Compound  System  Theory  Remark  Result
aqueous Ti-O scission with F⁻ as the etching species (Ti(OH)<sub>3</sub>-OTi(OH)<sub>3</sub> cluster for TiO<sub>2</sub>)  alternative path (not the lowest found) with the incoming ligand adding to the metal first, 2 extra explicit waters, 1 M etchant  ωB97M-V/SMD//B3LYP-D4  this method missed its lab check; the metal has fewer neighbors than in many solids, so may react far more easily than its film; the metal may hold too few waters; ωB97M-V's barriers on metals are below measured ones; forms with a further bridge, which can be much lower, were left out  effective activation Gibbs energy at 25 °C (maximum rise above the lowest preceding minimum, reactants included) 52.6 kJ/mol
aqueous Si-Ge scission with F⁻ as the etching species (SiH<sub>2</sub>(GeH<sub>3</sub>)-GeH<sub>3</sub> cluster for SiGe)  with 2 extra explicit water molecules and 1 M etchant, via an associative route  PBE0-D3(BJ)/SMD//B3LYP-D4  this method missed its lab check; ωB97M-V's barriers for Ge and SiGe are far above those from measured etch rates  effective activation Gibbs energy at 25 °C (maximum rise above the lowest preceding minimum, reactants included) 73.1 kJ/mol; log10 of the per-bond transition state theory rate in s⁻¹ at 25 °C in 1 M etchant 0.0
NH<sub>3</sub>-aided aqueous reaction of water with the SiGe model cluster SiH<sub>2</sub>(OH)-GeH<sub>3</sub> that breaks the Si–Ge bond  with 3 extra explicit water molecules and 1 M etchant, via a direct route with no adduct, other than the lowest route identified  ωB97M-V/C-PCM//B3LYP-D4  this method missed its lab check; ωB97M-V's barriers for Ge and SiGe are far above those from measured etch rates  effective activation Gibbs energy at 25 °C (maximum rise above the lowest preceding minimum, reactants included) 47.4 kJ/mol
breaking of the silicon–silicon bond in SiH<sub>3</sub>-SiH<sub>3</sub> (a molecular model of silicon) by the HF<sub>2</sub>⁻ ion in water  6 additional explicit water molecules, 1 M etchant, associative pathway, not the lowest path found  ωB97M-V/C-PCM//B3LYP-D4  this method missed its lab check  effective activation Gibbs energy at 25 °C (maximum rise above the lowest preceding minimum, reactants included) 105.8 kJ/mol
reaction in which HF<sub>2</sub>⁻, accompanied by NH<sub>4</sub>⁺, splits the Si–N bond of the silicon nitride model fragment Si(NH<sub>2</sub>)(OH)<sub>2</sub>-NHSiH<sub>3</sub> in an aqueous medium  extra explicit H2O: 3, etchant: 1 mol/L, preassociated, mechanism: associative, path: alternative to lowest found  ωB97M-V/C-PCM//B3LYP-D4  this method missed its lab check; ωB97M-V's Si-N barriers are far below those from measured etch rates  effective activation Gibbs energy at 25 °C (maximum rise above the lowest preceding minimum, reactants included) 65.1 kJ/mol
the aqueous cleavage of the Si-O bond of Si(OH)3-OSi(OSiH3)3 (a cluster model of SiO2) by HF with H3O⁺  3 further explicit waters, etchant at 1 mol/L, its parts already together, an alternative to the lowest path found, associative path  PBE0-D3(BJ)/SMD//B3LYP-D4  this method missed its lab check  effective activation Gibbs energy at 25 °C (maximum rise above the lowest preceding minimum, reactants included) 60.9 kJ/mol
neutral aqueous hydrolysis of AlF<sub>2</sub>(H<sub>2</sub>O)–NHAl(OH)<sub>2</sub>(H<sub>2</sub>O) (a cluster mimicking AlN) at the Al–N bond  microsolvated by 3 additional waters, hydrolysis in pure water  ωB97M-V/C-PCM//B3LYP-D4  this method missed its lab check; the metal has fewer neighbors than in many solids, so may react far more easily than its film; the metal may hold too few waters; ωB97M-V's barriers on metals are below measured ones; forms with a further bridge, which can be much lower, were left out  effective activation Gibbs energy at 25 °C (maximum rise above the lowest preceding minimum, reactants included) 54.7 kJ/mol; log10 k (Eyring, per bond, k in s⁻¹, 25 °C, pure water) 3.2
the aqueous cleavage of the Ge-Ge bond of Ge(OH)3-GeH3 (a cluster model of germanium) by water (helped by H3PO4)  3 further explicit waters, etchant at 1 mol/L, associative path  LC-ωPBE-D3(BJ)/SMD//B3LYP-D4  this method missed its lab check; ωB97M-V's barriers for Ge and SiGe are far above those from measured etch rates  effective activation Gibbs energy at 25 °C (maximum rise above the lowest preceding minimum, reactants included) 172.1 kJ/mol; log10 of the per-bond transition state theory rate in s⁻¹ at 25 °C in 1 M etchant -17.4
low-k OSG Si-C scission by F⁻(aq) with NH<sub>4</sub>⁺(aq) (cluster model Si(OH)F<sub>2</sub>-CH<sub>3</sub>)  with 3 extra water molecules treated explicitly, 1 mol L⁻¹ preassembled etchant, via an associative pathway  r2SCAN-D4/SMD//B3LYP-D4  this method missed its lab check  effective activation Gibbs energy at 25 °C (maximum rise above the lowest preceding minimum, reactants included) 134.6 kJ/mol; log10 of the pseudo-first-order Eyring rate constant per bond in s⁻¹ at 25 °C and 1 mol/L preassociated etchant -10.8
the aqueous cleavage of the Ge-Si bond of GeH(SiH3)2-SiH3 (a cluster model of SiGe) by water (helped by NH3)  3 further explicit waters, etchant at 1 mol/L, an alternative to the lowest path found, direct path with no adduct  r2SCAN-D4/SMD//B3LYP-D4  this method missed its lab check; ωB97M-V's barriers for Ge and SiGe are far above those from measured etch rates  effective activation Gibbs energy at 25 °C (maximum rise above the lowest preceding minimum, reactants included) 167.4 kJ/mol
the aqueous cleavage of the Si-N bond of Si(OH)3-NHSiH3 (a cluster model of silicon nitride) by F⁻  2 further explicit waters, etchant at 1 mol/L, associative path  PBE0-D3(BJ)/SMD//B3LYP-D4  this method missed its lab check; ωB97M-V's Si-N barriers are far below those from measured etch rates  effective activation Gibbs energy at 25 °C (maximum rise above the lowest preceding minimum, reactants included) 54.0 kJ/mol; log10 of the per-bond transition state theory rate in s⁻¹ at 25 °C in 1 M etchant 3.3
Si nitride Si-N scission by HF (Si(OH)<sub>3</sub>-NH<sub>2</sub> cluster, aqueous phase)  with 4 extra explicit water molecules and 1 M etchant, via an associative route  DLPNO-CCSD(T)/CBS//B3LYP-D4 plus ωB97M-V/SMD solvation  this method missed its lab check; ωB97M-V's Si-N barriers are far below those from measured etch rates  effective activation Gibbs energy at 25 °C (maximum rise above the lowest preceding minimum, reactants included) 15.8 kJ/mol; log10 of the per-bond transition state theory rate in s⁻¹ at 25 °C in 1 M etchant 10.0
the aqueous cleavage of the Si-Si bond of SiH(SiH3)F-SiH3 (a cluster model of silicon) by water (helped by H3PO4)  3 further explicit waters, etchant at 1 mol/L, associative path  r2SCAN-D4/SMD//B3LYP-D4  this method missed its lab check  effective activation Gibbs energy at 25 °C (maximum rise above the lowest preceding minimum, reactants included) 99.3 kJ/mol; log10 of the per-bond transition state theory rate in s⁻¹ at 25 °C in 1 M etchant -4.6
aqueous cleavage of the Si-H bond of Si(OH)-H on an edge of a ten-atom cage cut from silicon and capped with H, as on a (100) face (a cluster model of silicon) by HF with H3O⁺  extra explicit H2O: 3, etchant: 1 mol/L, preassociated, mechanism: associative, path: alternative to lowest found  ωB97M-V/SMD//B3LYP-D4  this method missed its lab check  effective activation Gibbs energy at 25 °C (maximum rise above the lowest preceding minimum, reactants included) 76.3 kJ/mol
breaking of the In-N bond in [In(OH)<sub>3</sub>-NH<sub>2</sub>]⁻ (a model cluster for InN under alkaline conditions) by H<sub>3</sub>PO<sub>4</sub> in aqueous solution  extra explicit waters: 3, etchant: 1 M, path: new group binds to the metal first  ωB97M-V/SMD//B3LYP-D4  this method missed its lab check; the metal has fewer neighbors than in many solids, so may react far more easily than its film; the metal may hold too few waters; ωB97M-V's barriers on metals are below measured ones  Gibbs free energy of activation ΔG‡ at 25 °C for the greatest climb from the reactants or any previously reached minimum (whether or not on the path) 50.2 kJ/mol
combined attack of H<sub>3</sub>PO<sub>4</sub> and H<sub>3</sub>O⁺ on Si(OH)<sub>3</sub>-OH with Si–O bond breaking in aqueous medium  with 3 extra water molecules treated explicitly, 1 mol L⁻¹ preassembled etchant, via an associative pathway  ωB97M-V/SMD//B3LYP-D4  this method missed its lab check  effective activation Gibbs energy at 25 °C (maximum rise above the lowest preceding minimum, reactants included) 56.3 kJ/mol; log10 of the pseudo-first-order Eyring rate constant per bond in s⁻¹ at 25 °C and 1 mol/L preassociated etchant 2.9
aqueous cleavage of the Si-N bond of Si(OPO(OH)2)(OH)2-NHSiH3 (a cluster model of nitride in phosphoric acid) by two HF  extra explicit H2O: 3, etchant: 1 mol/L, preassociated, mechanism: associative, path: alternative to lowest found  ωB97M-V/C-PCM//B3LYP-D4  this method missed its lab check; ωB97M-V's Si-N barriers are far below those from measured etch rates  effective activation Gibbs energy at 25 °C (maximum rise above the lowest preceding minimum, reactants included) 38.5 kJ/mol
the aqueous oxidation of the Ge-Si bond of GeH2(OH)-SiH3 (a cluster model of SiGe) by H2O2 with NH3  3 further explicit waters, etchant at 1 mol/L, its parts already together, multistep oxidation  LC-ωPBE-D3(BJ)/SMD//B3LYP-D4  this method missed its lab check; ωB97M-V's barriers for Ge and SiGe are far above those from measured etch rates  effective activation Gibbs energy at 25 °C (maximum rise above the lowest preceding minimum, reactants included) 100.9 kJ/mol; log10 of the pseudo-first-order Eyring rate constant per bond in s⁻¹ at 25 °C and 1 mol/L preassociated etchant -4.9
aqueous Si-N scission with OH⁻ as the etching species (SiF<sub>3</sub>-NHCH<sub>3</sub> cluster for SiCN)  with 3 extra explicit water molecules and 1 M etchant, via an associative route  r2SCAN-D4/SMD//B3LYP-D4  this method missed its lab check; ωB97M-V's Si-N barriers are far below those from measured etch rates  effective activation Gibbs energy at 25 °C (maximum rise above the lowest preceding minimum, reactants included) 33.4 kJ/mol; log10 of the per-bond transition state theory rate in s⁻¹ at 25 °C in 1 M etchant 6.9
the aqueous oxidation of the Ge-H bond of GeH2(SiH3)-H (a cluster model of SiGe) by H2SO5  3 further explicit waters, etchant at 1 mol/L, its parts already together, one-step oxidation  ωB97M-V/C-PCM//B3LYP-D4  this method missed its lab check; B3LYP-D4 and ωB97M-V disagree, so the saddle may be misplaced; probably too high, as this functional overestimates saddles with a long O-O bond; ωB97M-V's barriers for Ge and SiGe are far above those from measured etch rates  effective activation Gibbs energy at 25 °C (maximum rise above the lowest preceding minimum, reactants included) 148.6 kJ/mol; log10 of the pseudo-first-order Eyring rate constant per bond in s⁻¹ at 25 °C and 1 mol/L preassociated etchant -13.2
H<sub>2</sub>O<sub>2</sub>-mediated oxidation of the silicon model compound Si(SiH<sub>3</sub>)<sub>3</sub>–H at the Si–H bond in aqueous solution  microsolvated with 1 extra H2O, 1 mol·L⁻¹ etchant, oxidation in several steps  PBE0-D3(BJ)/SMD//B3LYP-D4  this method missed its lab check  effective activation Gibbs energy at 25 °C (maximum rise above the lowest preceding minimum, reactants included) 149.0 kJ/mol; log10 of the per-bond transition state theory rate in s⁻¹ at 25 °C in 1 M etchant -13.3
HF cleavage of Si-C in SiF<sub>3</sub>-C<sub>6</sub>H<sub>5</sub>(aq), a cluster model of a low-κ film as made or after plasma  with 3 extra explicit water molecules and 1 M etchant, via an associative route  r2SCAN-D4/SMD//B3LYP-D4  this method missed its lab check  effective activation Gibbs energy at 25 °C (maximum rise above the lowest preceding minimum, reactants included) 93.3 kJ/mol; log10 of the per-bond transition state theory rate in s⁻¹ at 25 °C in 1 M etchant -3.6
the aqueous oxidation of the Ge-Si bond of GeH2(OH)-SiH3 (a cluster model of SiGe) by ClO⁻  3 further explicit waters, etchant at 1 mol/L, an alternative to the lowest path found, multistep oxidation  LC-ωPBE-D3(BJ)/SMD//B3LYP-D4  this method missed its lab check; only the oxidant's O transfer was searched, and its Cl transfer may be much faster; ωB97M-V's barriers for Ge and SiGe are far above those from measured etch rates  effective activation Gibbs energy at 25 °C (maximum rise above the lowest preceding minimum, reactants included) 73.1 kJ/mol
In(OH)<sub>2</sub>(H<sub>2</sub>O)–PH<sub>2</sub> + H<sub>3</sub>O⁺(aq) (In–P acid hydrolysis, InP cluster model)  hydrolysis in 1 M etchant with 2 extra explicit solvent waters  ωB97M-V/C-PCM//B3LYP-D4  this method missed its lab check; the metal has fewer neighbors than in many solids, so may react far more easily than its film; the metal may hold too few waters; ωB97M-V's barriers on metals are below measured ones  effective activation Gibbs energy at 25 °C (maximum rise above the lowest preceding minimum, reactants included) 96.8 kJ/mol; log10 of the per-bond transition state theory rate in s⁻¹ at 25 °C in 1 M etchant -4.2
F⁻/NH<sub>4</sub>⁺-driven aqueous cleavage of the Si-O bond in the SiO_xN_y model cluster Si(NH<sub>2</sub>)(OH)<sub>2</sub>-OSiH<sub>3</sub>  with 3 extra water molecules treated explicitly, 1 mol L⁻¹ preassembled etchant, via an associative pathway  ωB97M-V/C-PCM//B3LYP-D4  this method missed its lab check  effective activation Gibbs energy at 25 °C (maximum rise above the lowest preceding minimum, reactants included) 56.6 kJ/mol; log10 of the pseudo-first-order Eyring rate constant per bond in s⁻¹ at 25 °C and 1 mol/L preassociated etchant 2.9
Si(C<sub>2</sub>H<sub>5</sub>)(CH<sub>3</sub>)<sub>2</sub>-OSiH<sub>3</sub> cluster (model of a silylated oxide or low-k film) undergoing Si-O bond scission by H<sub>3</sub>O⁺ acid hydrolysis in water  reactants plus 3 explicit H2O, etchant conc. 1 M, direct non-adduct route  LC-ωPBE-D3(BJ)/SMD//B3LYP-D4  this method missed its lab check; probably too high, as the hydronium must stay beside the bond  effective activation Gibbs energy at 25 °C (maximum rise above the lowest preceding minimum, reactants included) 101.5 kJ/mol; log10 of the per-bond transition state theory rate in s⁻¹ at 25 °C in 1 M etchant -5.0
the aqueous cleavage of the Si-N bond of Si(OH)3-NHSiH3 (a cluster model of silicon nitride) by HF  4 further explicit waters, etchant at 1 mol/L, associative path  LC-ωPBE-D3(BJ)/SMD//B3LYP-D4  this method missed its lab check; ωB97M-V's Si-N barriers are far below those from measured etch rates  effective activation Gibbs energy at 25 °C (maximum rise above the lowest preceding minimum, reactants included) 56.1 kJ/mol; log10 of the per-bond transition state theory rate in s⁻¹ at 25 °C in 1 M etchant 3.0
aqueous cleavage of the Si-O bond of Si(SiH3)3-OH (a cluster model of silicon) by water (helped by H3PO4)  reactants plus 3 explicit H2O, etchant conc. 1 M, direct non-adduct route  LC-ωPBE-D3(BJ)/SMD//B3LYP-D4  this method missed its lab check  effective activation Gibbs energy at 25 °C (maximum rise above the lowest preceding minimum, reactants included) 70.4 kJ/mol; log10 of the per-bond transition state theory rate in s⁻¹ at 25 °C in 1 M etchant 0.5
H<sub>3</sub>PO<sub>4</sub>-mediated Si–O bond scission in the SiO<sub>2</sub> model cluster Si(OH)F<sub>2</sub>-OSiH<sub>3</sub> in water  with 6 extra explicit water molecules and 1 M etchant, via an associative route  LC-ωPBE-D3(BJ)/SMD//B3LYP-D4  this method missed its lab check  effective activation Gibbs energy at 25 °C (maximum rise above the lowest preceding minimum, reactants included) 53.6 kJ/mol; log10 of the per-bond transition state theory rate in s⁻¹ at 25 °C in 1 M etchant 3.4
the aqueous cleavage of the Si-B bond of SiH2(OH)-BH3⁻ (a cluster model of boron-doped silicon) by HF with H3O⁺  3 further explicit waters, etchant at 1 mol/L, its parts already together, direct path with no adduct  PBE0-D3(BJ)/SMD//B3LYP-D4  this method missed its lab check  effective activation Gibbs energy at 25 °C (maximum rise above the lowest preceding minimum, reactants included) 57.5 kJ/mol; log10 of the pseudo-first-order Eyring rate constant per bond in s⁻¹ at 25 °C and 1 mol/L preassociated etchant 2.7
the aqueous cleavage of the Si-O bond of Si(OSiH3)(OH)2-OH (a cluster model of SiO2) by water  3 further explicit waters, in pure water, an alternative to the lowest path found, associative path  ωB97M-V/C-PCM//B3LYP-D4  this method missed its lab check  effective activation Gibbs energy at 25 °C (maximum rise above the lowest preceding minimum, reactants included) 92.1 kJ/mol
acidic hydrolysis of Ge(OH)<sub>3</sub>-OSiH<sub>3</sub> (model cluster for the oxide of SiGe) at its Ge–O bond using H<sub>3</sub>O⁺ in aqueous medium  with 2 extra explicit water molecules and 1 M etchant, via an associative route  LC-ωPBE-D3(BJ)/SMD//B3LYP-D4  this method missed its lab check; probably too high, as the hydronium must stay beside the bond  effective activation Gibbs energy at 25 °C (maximum rise above the lowest preceding minimum, reactants included) 61.6 kJ/mol; log10 of the per-bond transition state theory rate in s⁻¹ at 25 °C in 1 M etchant 2.0